Computed values

- GaRhRuZr in F-43m: r2SCAN-L electronic density of states near the Fermi level (within about 0.2 eV) 0.101 states/eV per atom
- CdPb2Se4Sn in P2/m: rVV10 heat of formation -0.5 eV atom⁻¹